Relaxed structures from a DFT study of Si on C's site at the Si core of the basal 30° Shockley partial in SiC (P63mc)

They can include metastable forms and reference structures, such as a clean host or a free molecule. Learned potentials proposed many of the starting structures, and made any amorphous part.

The defect in the dipole's cell (C447Si449, charge +1, net moment 1 μB), relaxed in r2SCAN:
896
Lattice="19.1785 -20.1684 -0.681 18.2296 20.1684 0.7312 0 0 12.3107" pbc="T T T"
Si 26.038 -2.024 -0.034
Si 11.867 0.264 0.045
C 24.355 -2.801 0.13
Si 20.801 -2.197 0.124
C 15.391 -0.33 0.085
C 17.274 -17.955 0.194
Si 20.838 -17.333 0.198
C 20.892 -5.353 0.238
Si 19.097 -4.729 0.226
C 19.042 -2.833 0.155
Si 15.485 -2.218 0.191
C 15.555 -15.431 0.286
C 20.888 -15.443 0.25
Si 19.115 -14.809 0.261
C 19.14 -12.913 0.291
C 24.5 -12.932 0.314
Si 15.586 -12.285 0.324
Si 20.925 -12.293 0.291
C 15.592 -10.402 0.324
C 20.93 -10.4 0.302
Si 17.368 -9.771 0.301
Si 22.711 -9.77 0.323
C 17.36 -7.879 0.282
C 22.703 -7.864 0.315
Si 15.58 -7.26 0.297
Si 20.913 -7.247 0.281
C 15.559 -5.375 0.269
C 26.254 -5.363 0.329
Si 13.778 -4.755 0.31
Si 24.458 -4.708 0.262
C 13.738 -2.863 0.274
Si 10.248 -2.319 0.336
C 13.807 -12.898 0.363
C 10.257 -10.389 0.426
C 26.286 -10.413 0.383
Si 12.036 -9.772 0.375
C 12.032 -7.891 0.355
Si 10.252 -7.284 0.416
Si 26.269 -7.262 0.374
C 10.248 -5.413 0.42
Si 28.071 -9.785 0.451
C 28.065 -7.871 0.48
Si 8.479 -4.785 0.495
C 8.486 -2.907 0.536
C 31.68 -5.354 0.605
Si 29.904 -4.711 0.559
C 29.982 -2.801 0.609
Si 8.667 0.246 0.592
C 3.223 -2.845 0.669
Si 5.001 -2.222 0.652
Si 31.801 -2.183 0.689
C 5.075 -0.329 0.75
C 31.9 -0.289 0.84
Si 3.329 0.311 0.779
Si 35.432 0.325 0.842
Si 30.178 0.388 0.904
C 3.427 2.201 0.875
Si 7.051 2.784 0.939
C 8.848 2.112 0.99
C 30.215 2.27 1.018
Si 33.747 2.851 0.963
C 7.09 4.681 0.996
Si 5.303 5.333 0.965
Si 7.111 7.85 1.04
Si 28.486 2.982 1.139
Si 10.698 5.292 1.122
Si 32.022 5.383 1.068
C 10.691 7.207 1.124
C 28.491 4.832 1.161
Si 26.71 5.426 1.236
C 26.708 7.3 1.229
Si 12.474 7.846 1.205
Si 28.488 7.909 1.17
C 12.467 9.747 1.215
Si 24.926 10.401 1.226
C 24.929 12.281 1.222
C 24.996 2.263 1.312
C 12.497 4.682 1.258
C 23.181 4.757 1.318
Si 16.075 5.349 1.326
Si 21.401 5.377 1.339
C 16.052 7.245 1.283
C 21.383 7.266 1.308
Si 17.827 7.876 1.304
Si 23.153 7.9 1.282
C 17.819 9.765 1.293
C 23.15 9.777 1.265
Si 14.251 10.385 1.263
Si 19.597 10.4 1.292
C 14.258 12.288 1.285
C 19.605 12.292 1.3
Si 12.479 12.914 1.253
Si 17.831 12.914 1.31
Si 23.159 12.909 1.27
C 17.857 14.804 1.343
C 23.175 14.791 1.301
Si 16.088 15.437 1.344
Si 21.413 15.431 1.339
Si 25.058 0.374 1.42
C 14.339 2.189 1.42
C 19.704 2.217 1.423
Si 12.523 2.784 1.353
Si 17.914 2.838 1.423
Si 23.217 2.873 1.366
C 17.864 4.727 1.356
C 16.141 17.334 1.406
Si 17.932 17.964 1.422
C 23.338 -0.292 1.517
Si 19.798 0.323 1.528
C 18.009 19.859 1.499
C 18.054 -0.321 1.57
Si 14.448 0.298 1.598
C 19.934 -17.959 1.723
Si 18.172 -17.327 1.742
C 16.388 -2.846 1.729
C 21.719 -2.821 1.689
Si 27.264 -2.662 1.715
Si 18.141 -2.209 1.682
Si 23.48 -2.174 1.672
C 12.661 -0.352 1.693
C 18.217 -15.438 1.795
Si 16.45 -14.802 1.825
Si 21.793 -14.818 1.798
C 21.817 -12.919 1.828
Si 18.252 -12.289 1.834
C 18.259 -10.401 1.839
Si 20.037 -9.77 1.837
C 14.693 -7.88 1.845
C 20.028 -7.873 1.822
Si 18.244 -7.253 1.814
C 18.221 -5.365 1.777
C 23.578 -5.332 1.815
Si 16.436 -4.739 1.79
Si 21.773 -4.718 1.771
Si 12.825 -2.234 1.806
C 16.471 -12.911 1.854
Si 12.925 -12.27 1.913
Si 23.604 -12.302 1.851
C 12.927 -10.395 1.905
C 23.606 -10.404 1.868
Si 14.702 -9.769 1.866
Si 25.389 -9.779 1.914
C 25.382 -7.867 1.921
Si 12.912 -7.265 1.882
Si 23.594 -7.239 1.859
C 12.892 -5.379 1.865
Si 27.187 -4.891 1.912
Si 11.112 -4.758 1.943
Si 9.364 -9.772 1.973
C 9.362 -7.898 1.961
Si 7.589 -7.275 2.021
Si 28.987 -7.274 2.042
C 7.598 -5.401 2.045
C 11.065 -2.832 1.95
C 29.012 -5.38 2.065
Si 5.839 -4.75 2.106
Si 7.665 -2.26 2.117
Si 32.592 -4.725 2.168
C 5.877 -2.857 2.165
C 32.648 -2.822 2.242
Si 2.353 -2.209 2.219
Si 29.322 -2.038 2.238
C 7.827 -0.369 2.196
Si 34.452 -2.198 2.275
C 2.423 -0.314 2.296
Si 0.673 0.319 2.32
Si 6.027 0.285 2.278
C 34.534 -0.304 2.372
Si 32.782 0.338 2.412
Si 27.659 0.538 2.355
C 6.126 2.172 2.446
Si 4.345 2.817 2.431
C 29.357 -0.2 2.479
C 32.852 2.225 2.499
C 4.395 4.71 2.489
Si 9.78 2.724 2.619
Si 31.104 2.878 2.567
C 9.791 4.642 2.626
C 31.13 4.761 2.614
Si 8.001 5.303 2.56
C 8.008 7.215 2.585
C 27.625 2.363 2.7
Si 29.373 5.425 2.692
C 29.377 7.299 2.702
Si 9.793 7.84 2.654
C 9.789 9.746 2.682
Si 11.578 10.374 2.748
Si 25.856 2.925 2.819
C 25.83 4.794 2.794
Si 13.395 5.326 2.799
Si 24.054 5.401 2.841
C 13.376 7.228 2.761
C 18.721 7.256 2.849
C 24.044 7.284 2.818
Si 15.154 7.863 2.811
Si 20.493 7.886 2.844
Si 25.818 7.907 2.775
C 15.145 9.757 2.808
C 20.486 9.771 2.829
C 25.815 9.779 2.757
Si 16.927 10.393 2.83
Si 22.262 10.404 2.809
C 11.586 12.277 2.777
C 16.935 12.29 2.844
C 22.269 12.291 2.811
Si 15.158 12.912 2.834
Si 20.497 12.915 2.84
C 11.606 2.134 2.895
C 22.353 2.233 2.924
Si 15.236 2.824 2.948
Si 20.571 2.851 2.947
C 15.19 4.713 2.866
C 20.526 4.738 2.89
Si 18.743 5.362 2.888
C 15.185 14.807 2.868
C 20.519 14.801 2.872
Si 18.754 15.435 2.891
C 26.05 -0.221 2.998
Si 22.434 0.341 3.038
C 17.035 2.206 2.972
C 18.8 17.329 2.95
C 15.4 -0.334 3.128
C 20.693 -0.31 3.087
Si 17.143 0.311 3.084
C 19.042 -2.834 3.235
Si 20.8 -2.197 3.207
C 17.275 -17.955 3.273
Si 20.839 -17.334 3.274
C 20.889 -15.444 3.328
Si 19.115 -14.809 3.338
C 15.56 -5.376 3.343
C 20.891 -5.354 3.317
Si 19.097 -4.73 3.305
C 13.739 -2.867 3.331
C 24.409 -2.795 3.276
Si 15.486 -2.222 3.255
Si 11.789 0.254 3.294
C 15.556 -15.43 3.364
C 13.808 -12.899 3.441
C 19.141 -12.914 3.368
C 24.498 -12.929 3.392
Si 15.587 -12.285 3.401
Si 20.925 -12.293 3.369
C 15.592 -10.402 3.399
C 20.93 -10.4 3.379
Si 17.368 -9.772 3.378
Si 22.711 -9.771 3.401
C 12.032 -7.891 3.432
C 17.36 -7.879 3.358
C 22.702 -7.866 3.394
Si 15.58 -7.261 3.374
Si 20.913 -7.248 3.36
Si 13.779 -4.758 3.382
Si 24.47 -4.711 3.36
C 10.256 -10.387 3.504
C 26.286 -10.414 3.464
Si 12.036 -9.772 3.451
Si 28.072 -9.787 3.533
Si 10.252 -7.286 3.484
Si 26.274 -7.263 3.486
C 10.247 -5.416 3.491
C 26.264 -5.362 3.465
Si 26.11 -2.042 3.508
C 28.068 -7.875 3.561
Si 8.476 -4.791 3.584
Si 29.912 -4.712 3.638
C 8.473 -2.918 3.646
Si 10.227 -2.317 3.597
C 31.684 -5.356 3.684
C 3.223 -2.845 3.74
Si 5.002 -2.222 3.721
C 30.019 -2.804 3.761
Si 31.813 -2.181 3.819
C 5.085 -0.328 3.793
Si 3.333 0.311 3.837
Si 8.593 0.261 3.841
Si 35.435 0.324 3.923
C 31.892 -0.285 3.954
Si 30.152 0.398 4.035
C 3.43 2.2 3.95
Si 7.037 2.799 4.024
Si 33.748 2.852 4.044
Si 5.3 5.338 4.043
C 8.812 2.136 4.086
C 30.222 2.269 4.121
C 7.082 4.691 4.076
Si 32.023 5.383 4.148
Si 7.111 7.849 4.119
C 10.217 -0.508 4.159
Si 28.481 2.934 4.227
C 28.488 4.806 4.242
Si 10.7 5.292 4.197
C 10.691 7.206 4.202
Si 28.488 7.911 4.249
C 12.503 4.686 4.329
Si 26.714 5.422 4.315
C 26.71 7.298 4.307
Si 12.474 7.845 4.286
C 12.468 9.745 4.298
C 23.15 9.778 4.342
Si 14.252 10.385 4.342
Si 24.927 10.402 4.303
C 24.93 12.283 4.299
Si 12.481 12.913 4.331
Si 23.16 12.91 4.345
C 24.994 2.276 4.388
Si 12.536 2.794 4.424
Si 23.215 2.876 4.442
C 17.863 4.726 4.434
C 23.18 4.759 4.395
Si 16.074 5.348 4.404
Si 21.401 5.378 4.416
C 16.052 7.244 4.362
C 21.383 7.267 4.385
Si 17.827 7.876 4.381
Si 23.153 7.9 4.359
C 17.819 9.765 4.371
Si 19.597 10.399 4.37
C 14.259 12.287 4.364
C 19.605 12.292 4.379
Si 17.831 12.914 4.389
C 17.858 14.804 4.422
C 23.176 14.792 4.374
Si 16.09 15.437 4.423
Si 21.413 15.431 4.414
Si 25.091 0.399 4.513
C 14.355 2.191 4.492
C 19.7 2.217 4.501
Si 17.91 2.837 4.502
C 16.143 17.333 4.487
Si 17.933 17.964 4.501
C 23.354 -0.286 4.582
Si 19.787 0.323 4.608
C 18.011 19.859 4.579
C 12.845 -0.367 4.749
C 18.035 -0.32 4.65
Si 14.533 0.297 4.659
C 19.937 -17.96 4.801
Si 18.173 -17.328 4.821
C 16.376 -2.843 4.808
C 21.711 -2.823 4.77
Si 18.133 -2.208 4.76
Si 23.463 -2.172 4.779
C 18.218 -15.439 4.873
Si 16.45 -14.802 4.904
Si 21.79 -14.814 4.877
C 16.471 -12.91 4.932
C 21.816 -12.917 4.906
Si 18.252 -12.289 4.912
Si 23.604 -12.302 4.929
C 18.258 -10.401 4.916
C 23.605 -10.405 4.947
Si 14.706 -9.775 4.943
Si 20.036 -9.771 4.915
C 14.704 -7.893 4.922
C 20.026 -7.873 4.9
Si 18.242 -7.254 4.892
Si 23.591 -7.243 4.939
C 12.926 -5.418 4.942
C 18.217 -5.364 4.855
C 23.575 -5.343 4.895
Si 16.43 -4.737 4.868
Si 21.772 -4.723 4.85
C 27.204 -2.743 4.938
Si 12.87 -2.261 4.879
Si 12.925 -12.27 4.99
C 12.928 -10.394 4.983
Si 25.389 -9.78 4.998
C 9.365 -7.89 5.039
C 25.378 -7.873 5.01
Si 12.928 -7.285 4.959
Si 11.152 -4.837 5.016
Si 27.189 -4.683 4.99
C 11.165 -3.009 5.019
Si 9.366 -9.768 5.052
Si 7.588 -7.277 5.1
Si 28.967 -7.237 5.116
C 7.59 -5.405 5.125
C 28.976 -5.321 5.136
Si 5.83 -4.756 5.184
Si 32.597 -4.728 5.249
C 5.844 -2.87 5.244
Si 7.602 -2.252 5.199
C 32.673 -2.831 5.335
Si 2.361 -2.209 5.297
Si 29.049 -2.134 5.251
C 7.615 -0.359 5.296
Si 34.46 -2.199 5.361
C 2.443 -0.314 5.373
Si 0.682 0.318 5.398
Si 5.93 0.301 5.37
C 29.176 -0.251 5.518
C 34.544 -0.304 5.452
Si 32.797 0.339 5.488
C 6.102 2.186 5.526
Si 4.335 2.829 5.511
C 32.858 2.227 5.581
C 4.388 4.718 5.567
Si 8.003 5.304 5.637
Si 9.799 2.737 5.687
Si 31.109 2.881 5.651
C 9.797 4.649 5.703
C 31.132 4.762 5.695
C 8.009 7.216 5.664
Si 9.794 7.84 5.733
C 27.593 2.377 5.776
Si 29.375 5.426 5.762
C 13.375 7.226 5.841
C 29.378 7.3 5.776
C 9.789 9.747 5.761
C 25.816 9.782 5.834
Si 11.571 10.385 5.826
C 10.243 -0.516 5.898
Si 25.839 2.941 5.897
C 15.188 4.712 5.947
C 25.823 4.804 5.873
Si 13.392 5.323 5.88
Si 24.05 5.407 5.919
C 18.721 7.256 5.927
C 24.042 7.288 5.896
Si 15.154 7.863 5.889
Si 20.493 7.887 5.922
Si 25.818 7.909 5.851
C 15.145 9.757 5.887
C 20.487 9.771 5.907
Si 16.927 10.392 5.908
Si 22.263 10.404 5.886
C 11.571 12.296 5.854
C 16.935 12.289 5.923
C 22.27 12.292 5.889
Si 15.159 12.911 5.913
Si 20.498 12.915 5.918
C 15.188 14.804 5.947
C 20.521 14.802 5.95
C 25.949 -0.285 6.038
C 11.637 2.153 5.955
C 22.354 2.234 6.001
Si 15.232 2.823 6.028
Si 20.571 2.852 6.024
C 20.526 4.738 5.967
Si 18.743 5.363 5.965
Si 18.756 15.436 5.97
C 18.804 17.331 6.029
Si 22.44 0.343 6.109
Si 27.595 0.561 6.137
C 17.032 2.207 6.053
C 15.39 -0.33 6.239
C 20.696 -0.31 6.159
Si 11.867 0.264 6.2
Si 17.137 0.313 6.181
C 19.039 -2.834 6.311
C 24.423 -2.802 6.337
Si 15.483 -2.219 6.345
Si 20.796 -2.198 6.287
C 17.276 -17.955 6.352
Si 20.839 -17.333 6.353
C 15.556 -15.43 6.443
C 20.888 -15.443 6.406
Si 19.116 -14.808 6.417
C 19.141 -12.914 6.446
Si 20.925 -12.293 6.447
C 17.359 -7.879 6.437
Si 20.911 -7.249 6.437
C 15.558 -5.375 6.424
C 20.889 -5.356 6.394
Si 19.095 -4.73 6.381
Si 24.465 -4.705 6.433
C 13.737 -2.863 6.429
Si 26.198 -2.136 6.383
C 13.807 -12.898 6.52
C 24.501 -12.931 6.47
Si 15.586 -12.285 6.48
C 15.592 -10.402 6.479
C 20.929 -10.401 6.457
C 26.288 -10.413 6.543
Si 12.036 -9.771 6.53
Si 17.367 -9.772 6.456
Si 22.71 -9.77 6.479
C 12.032 -7.891 6.51
C 22.699 -7.867 6.472
Si 15.579 -7.26 6.452
C 26.274 -5.309 6.517
Si 13.778 -4.755 6.465
Si 10.248 -2.319 6.492
C 10.257 -10.388 6.581
Si 28.071 -9.777 6.609
C 28.065 -7.859 6.636
Si 10.252 -7.284 6.572
Si 26.28 -7.227 6.551
C 10.248 -5.413 6.576
Si 8.479 -4.785 6.651
Si 29.9 -4.7 6.71
C 8.486 -2.907 6.691
Si 8.667 0.246 6.747
C 31.676 -5.35 6.76
C 3.223 -2.845 6.824
C 29.949 -2.799 6.778
Si 5.001 -2.222 6.807
Si 31.77 -2.188 6.862
C 5.076 -0.329 6.905
Si 3.329 0.311 6.935
C 31.888 -0.293 7.002
Si 35.434 0.324 7.002
C 3.427 2.201 7.031
Si 30.152 0.353 7.076
C 8.848 2.112 7.145
Si 7.051 2.784 7.094
Si 33.749 2.851 7.123
Si 5.304 5.333 7.12
C 30.206 2.248 7.184
C 7.09 4.681 7.152
Si 32.022 5.383 7.227
Si 7.112 7.851 7.197
Si 28.483 2.979 7.297
C 28.492 4.831 7.316
Si 10.698 5.292 7.278
C 10.691 7.208 7.281
Si 28.489 7.909 7.326
C 12.497 4.682 7.414
Si 26.712 5.43 7.391
C 16.052 7.246 7.439
C 26.709 7.303 7.384
Si 12.473 7.849 7.363
Si 23.153 7.901 7.437
C 12.465 9.751 7.374
C 17.819 9.765 7.449
C 23.15 9.778 7.42
Si 14.25 10.387 7.419
Si 19.598 10.4 7.448
Si 24.926 10.402 7.382
C 14.255 12.29 7.441
C 24.929 12.281 7.378
Si 12.475 12.919 7.409
Si 23.16 12.909 7.425
C 24.994 2.259 7.461
Si 12.522 2.784 7.508
Si 23.217 2.873 7.52
C 17.863 4.727 7.511
C 23.181 4.757 7.473
Si 16.075 5.35 7.482
Si 21.401 5.377 7.494
C 21.383 7.267 7.463
Si 17.827 7.876 7.459
C 19.606 12.292 7.456
Si 17.831 12.914 7.466
C 17.858 14.804 7.499
C 23.176 14.791 7.457
Si 16.09 15.437 7.502
Si 21.413 15.431 7.494
Si 25.061 0.363 7.579
C 14.339 2.189 7.576
C 19.7 2.218 7.577
Si 17.911 2.839 7.578
C 16.148 17.333 7.57
Si 17.935 17.964 7.581
C 18.049 -0.321 7.724
C 23.332 -0.293 7.669
Si 19.791 0.325 7.682
C 18.012 19.859 7.657
C 21.715 -2.823 7.842
Si 18.134 -2.209 7.836
Si 23.48 -2.179 7.835
C 12.66 -0.352 7.848
Si 14.448 0.298 7.753
C 19.935 -17.959 7.879
Si 18.174 -17.326 7.898
C 18.219 -5.366 7.932
Si 16.434 -4.739 7.945
Si 21.771 -4.721 7.926
C 16.383 -2.847 7.883
C 18.218 -15.438 7.95
Si 16.451 -14.801 7.981
Si 21.794 -14.818 7.954
C 16.472 -12.91 8.01
C 21.818 -12.918 7.984
Si 18.252 -12.289 7.99
Si 23.606 -12.3 8.006
C 18.258 -10.402 7.994
C 23.608 -10.402 8.023
Si 14.702 -9.769 8.021
Si 20.035 -9.771 7.992
C 14.693 -7.88 8
C 20.025 -7.874 7.977
Si 12.912 -7.265 8.037
Si 18.242 -7.254 7.969
Si 23.591 -7.239 8.014
C 12.892 -5.379 8.021
C 23.573 -5.34 7.97
C 27.207 -2.725 7.96
Si 12.824 -2.234 7.961
Si 12.925 -12.27 8.068
C 12.927 -10.395 8.061
Si 9.364 -9.772 8.129
Si 25.391 -9.771 8.069
C 9.362 -7.897 8.116
C 25.383 -7.856 8.076
Si 11.112 -4.758 8.098
Si 27.188 -4.664 8.06
C 11.065 -2.832 8.105
Si 7.59 -7.275 8.177
Si 28.965 -7.229 8.194
C 7.598 -5.401 8.2
C 28.974 -5.317 8.214
Si 5.84 -4.75 8.261
Si 32.587 -4.723 8.324
C 5.877 -2.857 8.32
Si 7.666 -2.26 8.273
Si 29.056 -2.155 8.312
C 32.64 -2.825 8.397
Si 2.355 -2.209 8.375
Si 34.443 -2.199 8.431
C 7.827 -0.369 8.351
Si 6.027 0.285 8.434
C 2.425 -0.314 8.452
C 34.528 -0.304 8.528
Si 0.675 0.32 8.476
Si 27.63 0.557 8.499
C 29.27 -0.288 8.616
Si 32.772 0.334 8.565
C 6.126 2.172 8.601
Si 4.346 2.817 8.587
C 4.395 4.71 8.644
C 32.85 2.223 8.655
Si 31.099 2.868 8.724
Si 8.002 5.303 8.715
C 8.009 7.215 8.741
Si 9.781 2.724 8.775
C 9.791 4.642 8.781
C 31.128 4.755 8.77
Si 29.372 5.423 8.849
Si 9.793 7.844 8.809
C 9.787 9.752 8.837
C 27.616 2.373 8.859
C 25.828 4.802 8.945
C 13.376 7.229 8.916
C 29.377 7.298 8.857
Si 25.818 7.908 8.93
C 25.815 9.78 8.912
Si 11.57 10.389 8.904
C 11.569 12.3 8.932
Si 25.849 2.935 8.967
C 15.19 4.713 9.021
C 20.524 4.739 9.045
Si 13.394 5.327 8.954
Si 18.742 5.363 9.043
Si 24.052 5.405 8.995
C 18.72 7.256 9.004
C 24.043 7.286 8.973
Si 15.154 7.865 8.966
Si 20.492 7.887 9
C 15.145 9.758 8.964
C 20.486 9.772 8.984
Si 16.927 10.394 8.985
Si 22.262 10.404 8.964
C 16.933 12.291 9
C 22.269 12.291 8.966
Si 15.155 12.914 8.99
Si 20.498 12.915 8.996
C 15.181 14.808 9.024
C 20.52 14.801 9.028
Si 18.755 15.435 9.047
C 26.039 -0.24 9.123
C 11.606 2.134 9.051
C 17.035 2.207 9.127
C 22.348 2.236 9.076
Si 15.236 2.824 9.103
Si 20.568 2.853 9.101
C 18.804 17.329 9.107
C 20.683 -0.31 9.236
Si 17.142 0.312 9.24
Si 22.423 0.343 9.185
C 15.399 -0.334 9.284
C 17.275 -17.954 9.427
Si 20.84 -17.334 9.429
C 19.032 -2.835 9.386
C 24.431 -2.787 9.401
Si 15.484 -2.222 9.411
Si 20.787 -2.198 9.354
Si 26.216 -2.112 9.392
Si 11.79 0.253 9.449
C 15.556 -15.43 9.518
C 20.889 -15.443 9.483
Si 19.116 -14.809 9.494
C 19.141 -12.914 9.524
C 24.499 -12.928 9.547
Si 20.925 -12.293 9.524
C 20.929 -10.401 9.534
Si 17.368 -9.772 9.533
C 17.36 -7.879 9.514
C 22.698 -7.869 9.546
Si 15.58 -7.261 9.53
Si 20.911 -7.249 9.513
C 15.56 -5.376 9.499
C 20.886 -5.357 9.47
Si 13.779 -4.758 9.538
Si 19.094 -4.73 9.458
Si 24.468 -4.696 9.503
C 13.738 -2.867 9.486
C 13.808 -12.898 9.595
Si 15.587 -12.284 9.556
C 15.592 -10.401 9.554
C 26.288 -10.413 9.615
Si 12.036 -9.771 9.606
Si 22.709 -9.771 9.555
C 12.032 -7.891 9.587
Si 10.252 -7.285 9.64
Si 26.279 -7.225 9.622
C 10.247 -5.416 9.646
C 26.273 -5.307 9.586
C 10.256 -10.387 9.659
Si 28.07 -9.775 9.686
C 28.064 -7.857 9.714
Si 8.476 -4.79 9.74
C 31.672 -5.35 9.838
Si 29.895 -4.699 9.791
C 8.474 -2.918 9.802
Si 10.227 -2.317 9.752
C 3.224 -2.845 9.896
C 29.938 -2.8 9.863
Si 5.003 -2.222 9.877
Si 31.758 -2.184 9.939
C 5.085 -0.328 9.949
Si 3.333 0.311 9.992
Si 8.593 0.261 9.997
C 31.864 -0.29 10.095
Si 35.433 0.325 10.075
C 3.43 2.201 10.106
Si 30.108 0.36 10.164
C 8.812 2.136 10.241
Si 7.037 2.799 10.179
Si 33.748 2.852 10.195
C 7.082 4.692 10.231
Si 5.3 5.338 10.199
C 10.217 -0.508 10.315
C 30.207 2.245 10.266
Si 32.023 5.383 10.3
Si 7.112 7.851 10.273
Si 28.476 2.93 10.384
C 28.486 4.804 10.399
Si 10.7 5.293 10.352
C 10.691 7.208 10.356
Si 12.473 7.849 10.439
Si 28.487 7.911 10.404
C 24.986 2.292 10.523
C 12.503 4.686 10.484
C 23.177 4.764 10.549
Si 26.713 5.421 10.47
C 16.052 7.245 10.517
C 21.382 7.269 10.54
C 26.71 7.298 10.462
Si 17.827 7.876 10.537
Si 23.153 7.9 10.515
C 12.465 9.752 10.451
C 17.819 9.765 10.526
C 23.15 9.778 10.497
Si 14.25 10.388 10.496
Si 19.597 10.399 10.525
Si 24.927 10.402 10.459
C 14.253 12.291 10.519
C 19.605 12.292 10.534
C 24.93 12.283 10.454
Si 12.473 12.92 10.486
Si 17.831 12.914 10.543
Si 23.16 12.91 10.501
C 23.176 14.792 10.53
Si 25.072 0.419 10.602
C 14.356 2.191 10.648
Si 12.536 2.794 10.58
Si 23.212 2.883 10.59
C 17.863 4.726 10.59
Si 16.074 5.348 10.56
Si 21.399 5.38 10.571
C 17.857 14.804 10.576
Si 16.088 15.437 10.577
Si 21.413 15.431 10.57
C 16.143 17.333 10.638
C 23.339 -0.281 10.718
C 19.7 2.217 10.657
Si 17.91 2.837 10.657
Si 17.933 17.964 10.655
C 18.01 19.859 10.733
C 18.035 -0.32 10.806
Si 14.533 0.297 10.815
Si 19.786 0.323 10.762
C 21.697 -2.822 10.904
Si 18.132 -2.208 10.915
Si 23.446 -2.171 10.875
C 12.845 -0.367 10.905
C 19.937 -17.96 10.956
Si 18.173 -17.328 10.975
C 18.218 -15.439 11.028
Si 21.79 -14.814 11.032
Si 18.242 -7.253 11.047
C 18.217 -5.364 11.011
C 23.571 -5.344 11.038
Si 16.43 -4.737 11.024
Si 21.769 -4.721 10.998
C 16.376 -2.842 10.964
C 27.181 -2.726 10.987
Si 12.87 -2.261 11.035
Si 16.45 -14.802 11.058
C 16.471 -12.91 11.087
C 21.815 -12.917 11.062
Si 12.925 -12.27 11.145
Si 18.252 -12.289 11.067
Si 23.604 -12.302 11.084
C 12.928 -10.394 11.138
C 18.258 -10.401 11.072
C 23.605 -10.405 11.101
Si 14.707 -9.775 11.099
Si 20.036 -9.77 11.07
Si 25.388 -9.78 11.141
C 14.704 -7.892 11.078
C 20.026 -7.873 11.056
C 25.376 -7.874 11.14
Si 12.929 -7.285 11.115
Si 23.589 -7.243 11.085
C 12.926 -5.418 11.098
Si 27.174 -4.669 11.132
Si 9.365 -9.768 11.207
C 9.365 -7.89 11.195
Si 11.152 -4.837 11.172
C 11.166 -3.009 11.175
Si 7.588 -7.277 11.256
Si 28.963 -7.231 11.273
C 7.59 -5.405 11.281
C 28.967 -5.314 11.297
Si 5.83 -4.756 11.34
Si 32.591 -4.727 11.398
C 5.845 -2.87 11.4
Si 7.603 -2.252 11.355
Si 29.024 -2.136 11.385
C 32.656 -2.829 11.46
Si 2.36 -2.209 11.452
Si 34.453 -2.198 11.502
C 7.615 -0.359 11.451
C 2.442 -0.314 11.528
Si 5.93 0.301 11.525
C 34.537 -0.304 11.599
Si 0.682 0.318 11.552
Si 32.789 0.34 11.626
C 29.167 -0.256 11.681
C 6.102 2.187 11.682
C 32.855 2.227 11.729
Si 4.335 2.829 11.667
C 4.388 4.718 11.722
Si 9.799 2.737 11.842
Si 31.107 2.881 11.789
C 31.131 4.763 11.843
Si 8.003 5.304 11.792
C 8.008 7.216 11.818
C 27.592 2.368 11.938
C 9.797 4.649 11.858
Si 29.374 5.427 11.916
C 29.378 7.3 11.931
Si 9.794 7.841 11.886
C 9.788 9.748 11.913
Si 25.835 2.934 12.046
C 25.822 4.8 12.028
Si 13.392 5.323 12.035
C 13.375 7.226 11.994
Si 15.154 7.863 12.044
Si 25.818 7.908 12.007
C 15.145 9.757 12.04
C 25.816 9.781 11.99
Si 11.57 10.387 11.981
Si 22.263 10.404 12.042
C 11.568 12.3 12.01
C 22.27 12.292 12.044
C 10.244 -0.516 12.054
C 25.898 -0.199 12.134
C 11.637 2.153 12.11
C 15.189 4.712 12.102
C 20.526 4.738 12.122
Si 18.743 5.363 12.12
Si 24.049 5.406 12.073
C 18.721 7.256 12.082
C 24.042 7.287 12.051
Si 20.493 7.887 12.078
C 20.486 9.772 12.062
Si 16.927 10.393 12.062
C 16.934 12.29 12.077
Si 15.157 12.912 12.066
Si 20.498 12.915 12.073
C 15.184 14.806 12.1
C 20.521 14.802 12.105
Si 18.755 15.436 12.124
C 17.033 2.207 12.209
C 22.358 2.236 12.155
Si 15.233 2.823 12.184
Si 20.573 2.852 12.179
C 18.804 17.331 12.183
C 20.7 -0.309 12.314
Si 17.139 0.312 12.338
Si 22.444 0.343 12.254
Si 27.584 0.546 12.289
